First-principles data

When gaseous Si2Br6 (name: hexabromodisilane) is calculated with ωB97M-V//ωB97X-D3(BJ) (remark: an electronic state is unsure), the energy of the relaxed anion relative to the anion at the neutral geometry is -1.41 eV.
When gaseous TeO3 (name: tellurium trioxide) is calculated with ωB97M-V//ωB97X-D3(BJ), the energy of the relaxed anion relative to the anion at the neutral geometry is -1.37 eV.
We ran ωB97M-V//ωB97X-D3(BJ) on gaseous CoH(chd) (name: (1,3-cyclohexadiene)hydridocobalt) (remark: a ground state's spin is unsure; spin-contaminated) and found that its energy of the relaxed anion relative to the anion at the neutral geometry is -0.22 eV.
When gaseous InCl2(OtBu) (name: (tert-butoxo)dichloroindium) is calculated with ωB97M-V//ωB97X-D3(BJ), the energy of the relaxed anion relative to the anion at the neutral geometry is -1.36 eV.
When gaseous YCl3(AsH3) (name: (arsine)trichloroyttrium) is calculated with ωB97M-V//ωB97X-D3(BJ), the energy of the relaxed anion relative to the anion at the neutral geometry is -0.63 eV.
When gaseous Ir(PH3) (name: (phosphine)iridium) is calculated with ωB97M-V//ωB97X-D3(BJ) (remark: a ground state's spin is unsure), the energy of the relaxed anion relative to the anion at the neutral geometry is -0.08 eV.
When gaseous Rh(OMe) (name: methoxorhodium) is calculated with ωB97M-V//ωB97X-D3(BJ) (remark: a ground state's spin is unsure; spin-contaminated), the energy of the relaxed anion relative to the anion at the neutral geometry is -0.10 eV.
We ran ωB97M-V//ωB97X-D3(BJ) on gaseous Mo(NtBu)2Me (name: bis(tert-butylimido)(methyl)molybdenum) (remark: a ground state's spin is unsure) and found that its energy of the relaxed anion relative to the anion at the neutral geometry is -0.27 eV.
When gaseous CrI2 (name: chromium diiodide) is calculated with ωB97M-V//ωB97X-D3(BJ), the energy of the relaxed anion relative to the anion at the neutral geometry is -0.34 eV.
We ran ωB97M-V//ωB97X-D3(BJ) on gaseous Mo(NtBu)Me2 (name: (tert-butylimido)dimethylmolybdenum) (remark: a ground state's spin is unsure) and found that its energy of the relaxed anion relative to the anion at the neutral geometry is -0.04 eV.
When gaseous GeCl3(OtBu) (name: (tert-butoxy)trichlorogermane) is calculated with ωB97M-V//ωB97X-D3(BJ), the energy of the relaxed anion relative to the anion at the neutral geometry is -1.47 eV.
We ran ωB97M-V//ωB97X-D3(BJ) on gaseous Ni(OH) (name: hydroxonickel) (remark: a ground state's spin is unsure) and found that its energy of the relaxed anion relative to the anion at the neutral geometry is -0.04 eV.